Computed values

Within r2SCAN+rVV10, perovskite SrTiO3:Ba (3 Ba_Sr per 4 f.u.) (lowest arrangement found, (110) film at -2% biaxial strain, space group Pmm2) (remark: not checked against measurements; for one orientation of the dopants) is found to have a largest deviation of O from its ideal lattice site of 0.04 angstrom.

perovskite SrTiO3:Ba (2 Ba_Sr per 8 f.u.) (one quasi-random cell, stress-free, space group Cm) was studied in r2SCAN+rVV10 (remark: not checked against measurements), where its largest deviation of O from its ideal lattice site equals 0.06 angstrom.

perovskite BaTiO3:Sn (5 Sn_Ti per 8 f.u.) (one quasi-random cell, stress-free, space group Amm2) was studied in r2SCAN+rVV10 (remark: not checked against measurements), where its largest deviation of O from its ideal lattice site equals 0.08 angstrom.

Within r2SCAN+rVV10, a coherent, periodic (001) multilayer of perovskite-phase SrTiO3 and BaTiO3 (3 and 1 cation planes in turn, stress-free, space group Cm) (remark: not checked against measurements; its symmetry isn't settled) is found to have a largest deviation of O from its ideal lattice site of 0.09 angstrom.

Within r2SCAN+rVV10, perovskite SrTiO3:Ca (4 Ca_Sr per 8 f.u.) (one quasi-random cell, (110) film at -2% biaxial strain, space group Pm) (remark: not checked against measurements; for one orientation of the dopants) is found to have a largest deviation of O from its ideal lattice site of 0.38 angstrom.

Within r2SCAN+rVV10, Ca-doped Sr2TiO4 (Ruddlesden-Popper phase, 4 Sr replaced per 4 formula units) (lowest arrangement found, stress-free, space group P-421m) (remark: not checked against measurements) is found to have a largest deviation of O from its ideal lattice site of 0.34 angstrom.

anatase TiO2:Sc,Ta (1 Sc and 1 Ta at Ti sites, 16-formula-unit cell) (lowest arrangement found, stress-free, space group Pmm2) was studied in r2SCAN+rVV10 (remark: not checked against measurements), where its largest deviation of O from its ideal lattice site equals 0.15 angstrom.

rutile TiO2 with 1 Be for Ti and 2 Ta for Ti in 16 formula units (lowest arrangement found, stress-free, space group Cm) was studied in r2SCAN+rVV10 (remark: not checked against measurements; the rutile cell is partly reconstructed; the rutile cell can't hold a distortion that may lower it), where its largest deviation of O from its ideal lattice site equals 0.25 angstrom.

perovskite SrTiO3:Hf (1 Hf_Ti per 4 f.u.) ((001) film at -2% biaxial strain, space group P4) was studied in r2SCAN+rVV10 (remark: not checked against measurements; for one orientation of the dopants), where its largest deviation of O from its ideal lattice site equals 0.42 angstrom.

Within r2SCAN+rVV10, anatase TiO2:Be,Ta (1 Be and 2 Ta at Ti sites, 8-formula-unit cell) (lowest arrangement found, stress-free, space group P1) (remark: not checked against measurements) is found to have a largest deviation of O from its ideal lattice site of 0.30 angstrom.

perovskite SrTiO3 with 7 Ca for Sr in 8 formula units (one quasi-random cell, stress-free, space group Pm) was studied in r2SCAN+rVV10 (remark: not checked against measurements), where its largest deviation of O from its ideal lattice site equals 0.45 angstrom.

Within r2SCAN+rVV10, the 8-formula-unit SrTiO3 perovskite supercell with 1 Al substituted for Ti and 1 F for O (lowest arrangement found, stress-free, space group P1) (remark: not checked against measurements; its symmetry isn't settled) is found to have a largest deviation of O from its ideal lattice site of 0.15 angstrom and a largest deviation of F from its ideal lattice site of 0.07 angstrom.

Within r2SCAN+rVV10, Y/P co-substituted rutile TiO2 (1 Y and 1 P per 8 f.u., each replacing one Ti) (lowest arrangement found, stress-free, space group P1) (remark: not checked against measurements) is found to have a largest deviation of O from its ideal lattice site of 0.62 angstrom.

perovskite SrTiO3 with 1 Zr for Ti in 4 formula units ((001) film at -3% biaxial strain, space group P4) was studied in r2SCAN+rVV10 (remark: not checked against measurements; for one orientation of the dopants), where its largest deviation of O from its ideal lattice site equals 0.46 angstrom.

SrTiO3 (perovskite, 8 f.u.) with Gd-for-Sr substitution (×2) and Sr vacancy (×1) (lowest arrangement found, stress-free, space group Pmm2) was studied in r2SCAN+rVV10 (remark: not checked against measurements), where its largest deviation of O from its ideal lattice site equals 0.42 angstrom.

perovskite SrZrO3 with 4 Ca for Sr in 8 formula units (one quasi-random cell, stress-free, space group Pm) was studied in r2SCAN+rVV10 (remark: not checked against measurements), where its largest deviation of O from its ideal lattice site equals 0.65 angstrom.

Within r2SCAN+rVV10, perovskite BaTiO3:Hf (4 Hf_Ti per 8 f.u.) (one quasi-random cell, stress-free, space group Cc) (remark: not checked against measurements) is found to have a largest deviation of O from its ideal lattice site of 0.10 angstrom.

Within r2SCAN+rVV10, perovskite CaTiO3:Zr (1 Zr_Ti per 8 f.u.) (stress-free, space group P1) (remark: not checked against measurements) is found to have a largest deviation of O from its ideal lattice site of 0.55 angstrom.

anatase TiO2:La,Ta (1 La and 1 Ta at Ti sites, 8-formula-unit cell) (lowest arrangement found, stress-free, space group P1) was studied in r2SCAN+rVV10 (remark: not checked against measurements), where its largest deviation of O from its ideal lattice site equals 0.78 angstrom.

Within r2SCAN+rVV10, a (111) superlattice of perovskite SrTiO3 and SrHfO3 (1 and 1 cation planes in turn, stress-free, space group P21/c) (remark: not checked against measurements) is found to have a largest deviation of O from its ideal lattice site of 0.31 angstrom.

Within r2SCAN+rVV10, perovskite SrTiO3:Ba (4 Ba_Sr per 8 f.u.) (one quasi-random cell, (001) film clamped to the lattice of SrRuO3, space group P42mc) (remark: not checked against measurements; for one orientation of the dopants) is found to have a largest deviation of O from its ideal lattice site of 0.07 angstrom.

Within r2SCAN+rVV10, the 8-formula-unit SrTiO3 perovskite supercell with 1 Nb substituted for Ti and 1 N for O (lowest arrangement found, stress-free, space group P1) (remark: not checked against measurements) is found to have a largest deviation of O from its ideal lattice site of 0.27 angstrom and a largest deviation of N from its ideal lattice site of 0.06 angstrom.

Within r2SCAN+rVV10, anatase TiO2:In,V (1 In and 1 V at Ti sites, 8-formula-unit cell) (lowest arrangement found, stress-free, space group Cmm2) (remark: not checked against measurements) is found to have a largest deviation of O from its ideal lattice site of 0.48 angstrom.

a perovskite SrTiO3 supercell of 8 formula units with 2 Ti replaced by In and 1 O removed (lowest arrangement found, stress-free, space group P1) was studied in r2SCAN+rVV10 (remark: not checked against measurements), where its largest deviation of O from its ideal lattice site equals 0.72 angstrom.

Within r2SCAN+rVV10, perovskite BaTiO3:Sn (2 Sn_Ti per 8 f.u.) (one quasi-random cell, stress-free, space group Cm) (remark: not checked against measurements) is found to have a largest deviation of O from its ideal lattice site of 0.08 angstrom.

Pb-doped Sr3Ti2O7 (Ruddlesden-Popper phase, 1 Sr replaced per 2 formula units) (stress-free, space group P1) was studied in r2SCAN+rVV10 (remark: not checked against measurements), where its largest deviation of O from its ideal lattice site equals 0.18 angstrom.

the 8-formula-unit CaTiO3 perovskite supercell with 1 Ga substituted for Ti and 1 F for O (lowest arrangement found, stress-free, space group P1) was studied in r2SCAN+rVV10 (remark: not checked against measurements), where its largest deviation of O from its ideal lattice site equals 0.52 angstrom and its largest deviation of F from its ideal lattice site equals 0.51 angstrom.

anatase TiO2:Al,Mo (2 Al and 1 Mo at Ti sites, 16-formula-unit cell) (lowest arrangement found, stress-free, space group P-4m2) was studied in r2SCAN+rVV10 (remark: not checked against measurements), where its largest deviation of O from its ideal lattice site equals 0.10 angstrom.

Within r2SCAN+rVV10, rutile TiO2 with 1 La for Ti and 1 P for Ti in 8 formula units (lowest arrangement found, stress-free, space group P1) (remark: not checked against measurements; the rutile cell is partly reconstructed) is found to have a largest deviation of O from its ideal lattice site of 1.05 angstrom.

a coherent, periodic (111) multilayer of perovskite-phase SrTiO3 and BaTiO3 (2 and 2 cation planes in turn, stress-free, space group Cm) was studied in r2SCAN+rVV10 (remark: not checked against measurements), where its largest deviation of O from its ideal lattice site equals 0.05 angstrom.

Within r2SCAN+rVV10, perovskite CaTiO3 with 1 Ge for Ti in 8 formula units (stress-free, space group P-1) (remark: not checked against measurements) is found to have a largest deviation of O from its ideal lattice site of 0.45 angstrom.

Within r2SCAN+rVV10, perovskite SrTiO3 with 2 Al for Ti and 1 O vacancy in 8 formula units (lowest arrangement found, stress-free, space group Amm2) (remark: not checked against measurements; its symmetry isn't settled) is found to have a largest deviation of O from its ideal lattice site of 0.14 angstrom.